HgZnBe2S4 (I-42m) / HSE06 hybrid DFT / calculated band gap: 3.1 eV
triclinic TlSbSe2 (P-1) / r2SCAN+rVV10 / magnetic moment: 0.0 μB/atom
α-arsenic monosulfide / Boltzmann transport at a constant relaxation time (r2SCAN's bands fitted to HSE06's, with spin-orbit coupling) / conductivity mass with 10²¹ holes per cm³ at 600 K: 4.28 mₑ / Seebeck coefficient with 10²¹ holes per cm³ at 600 K from the bands alone: 138 μV/K / ratio of the best axis's peak power factor with electrons at 600 K to the worst axis's at that doping: 2.1 / ratio of the best axis's peak power factor with holes at 600 K to the worst axis's at that doping: 2.1 / complexity factor with 10²¹ electrons per cm³ at 600 K: 0.4 / complexity factor with 10²¹ holes per cm³ at 600 K: 0.5
tetragonal LuMgAu2Sn2 (P-4m2) / r2SCAN meta-GGA / width of the hyperbolic range of photon energy: 0.00 eV / chroma C*: 6 / lightness L*: 73 / redness a*: -4 / yellowness b*: -5 / least plasma energy over polarisations: 3.69 eV
tetragonal Be5Te4Se (I-4m2) / r2SCAN+rVV10 / magnetic moment: 0.0 μB/atom
rhombohedral Al4Si (R-3m) / r2SCAN meta-GGA / root-mean-square Fermi velocity: 14.26 10⁵ m/s / plasma frequency along a: 11.17 eV / plasma frequency along b: 11.17 eV / plasma frequency along c: 11.00 eV
monoclinic AuSbTe (C2/c), temperature: 600, bands: hse06, carriers: electrons, doping: 19 / phonons at Γ and the response to a field (r2SCAN+rVV10) / static permittivity, as AMSET was given it: 41.4 / polar phonon's effective energy: 13 meV
cuspidine-type Gd4Ga2O9 / r2SCAN meta-GGA / bulk modulus: 117 GPa
BiSn2O6 (P42/mnm) / r2SCAN+rVV10 / density: 7.66 g/cm³ / energy above competing phases: 82 meV/atom / cohesive energy: 4.53 eV/atom / states at Fermi level: 0.23 per eV per atom
CrTiTaO6 (P312), gap: HSE06, wavelength: 193, thickness: 500 / r2SCAN with independent particles and HSE06's gap / absorption coefficient at 193 nm: 89.50 per μm / limiting solar efficiency of a film 500 nm thick: 0.7 % / electronic permittivity by independent particles: 5.51 / Abbe number: 19.2
monoclinic Cu22OTe16 (Cm), wavelength: 633, thickness: 10 / r2SCAN meta-GGA / yellowness b*: -12 / chroma C*: 13 / share of sunlight that a flat surface absorbs: 55 % / transmittance of daylight through a film 10 nm thick: 62 % / width of the hyperbolic range of photon energy: 0.00 eV / contrast of the reflectance between polarisations at 633 nm: 9 points
rhombohedral Lu2SbTe (R-3m) / r2SCAN+rVV10 / bulk modulus: 70 GPa
rhombohedral La3Au3Bi3As (R3c) / HSE06 hybrid DFT / volume: 27 Å³/atom
Li2CdGeO4 (Pmn21) / G0W0 from r2SCAN / electrons' onset of fast impact ionisation by G0W0: 11.9 eV / calculated band gap by G0W0, as the ionisation rates use it: 5.06 eV / lifetime of electrons 15 eV above the conduction bottom by G0W0: 3.19 fs
tetragonal Mo8B3 (211) (P4) / r2SCAN meta-GGA / surface energy: 3.0 J/m2
rhombohedral Ba4PbZr2PoO12 (R3) / r2SCANh / formation energy: -2.8 eV/atom
orthorhombic CuAsTeSe (Pnma), temperature: 600, bands: hse06, carriers: holes, doping: 19 / AMSET without the carriers' screening of phonons (r2SCAN's bands fitted to HSE06's, with spin-orbit coupling) / mobility of holes at 600 K by AMSET: 30 cm²/(V s) / mobility of holes at 600 K by AMSET along the second-best axis: 26 cm²/(V s) / share of polar phonons in the pure crystal's scattering of holes at 600 K: 92 % / rate at which polar phonons scatter holes in the pure crystal at 600 K: 53.2 per ps / mobility with 10¹⁹ holes per cm³ at 600 K by AMSET: 26 cm²/(V s) / conductivity with 10¹⁹ holes per cm³ at 600 K by AMSET: 42 S/cm
tetragonal cadmium germanium nitride (CdGeN2) (I-42d), temperature: 300 / Boltzmann equation in r2SCAN / mean lattice thermal conductivity in r2SCAN at 300 K: 27.1 W/(m K) / lattice thermal conductivity in its worst direction at 300 K by the Boltzmann equation in r2SCAN: 25.19 W/(m K) / ratio of the best direction's lattice thermal conductivity to the worst's at 300 K by the Boltzmann equation in r2SCAN: 1.11 / mean width of the phonons, as a share of their frequency, at 300 K by the Boltzmann equation in r2SCAN: 0.71 % / share of the lattice thermal conductivity that is tunnelling between modes at 300 K by the Boltzmann equation in r2SCAN: 0.57 %
cubic Nb3Ir4In2Sb3 (100) (P-43m) / r2SCAN+rVV10 / surface energy: 2.1 J/m2
Ge4MoO11 (P-1) / DFT (PBEsol) / density: 5.94 g/cm³ / energy above competing phases: 42 meV/atom
triclinic Cs2Li2TiO4 (P-1) / HSE06 hybrid DFT / formation energy: -2.3 eV/atom
monoclinic K3Pb5ThF17 (Pm) / r2SCAN meta-GGA / magnetic moment: 0.0 μB/atom
cubic Mn3Fe4Co8Ge (Pm-3m), start: PBEsol / G0W0 from PBEsol / lifetime of electrons at 2 eV by G0W0 from PBEsol: 4.3 fs / inelastic mean free path of electrons at 2 eV by G0W0 from PBEsol: 1.2 nm / lifetime of holes at 2 eV by G0W0 from PBEsol: 5.2 fs / inelastic mean free path of holes at 2 eV by G0W0 from PBEsol: 0.6 nm / inelastic mean free path of electrons at 5 eV by G0W0 from PBEsol: 0.8 nm / ratio of majority to minority electrons' paths at 2 eV by G0W0 from PBEsol: 20.4
tetragonal Cu3AlS4 (I-42m) / r2SCAN meta-GGA / width of the clear window above the lowest plasmon: 0.36 eV / width of the hyperbolic range of photon energy: 0.00 eV / chroma C*: 11 / lightness L*: 30 / redness a*: 11 / yellowness b*: 0.0
rhombohedral In3SnO6 (R3) / r2SCAN meta-GGA / resistivity at 300 K of a square wire 8 nm wide in r2SCAN: 85.6 μΩ cm
triclinic Ni3MnSc4O12 (P-1) / r2SCAN+U / magnetic moment: 0.3 μB/atom
BaLaScZrO6 (Pc) / r2SCAN meta-GGA / volume: 14 Å³/atom
monoclinic Ti2PoO6 (310) (C2/c) / r2SCAN meta-GGA / ionization potential: 6.9 eV
tetragonal NbSiSb (P4/nmm) / r2SCAN, for the best-conducting or the mean polarisation (remark: above a zero of ε1 at 0.45 eV that is too damped to count) / energy of the lowest plasmon for the best-conducting or the mean polarisation: 19.16 eV
Sn (Fm-3m) / r2SCAN+rVV10 / formation energy: 0.2 eV/atom [experiment: Sn (grey, Fd-3m): formation enthalpy = -2.1 kJ/mol, or -0.0218 eV/atom (298 K)]
Rb2In2TeS3 (C2/c) / HSE06 hybrid DFT / calculated band gap: 2.7 eV
K2HgZn2SnTe6 (C2/c), (112) surface / r2SCAN+rVV10 / surface energy: 0.3 J/m2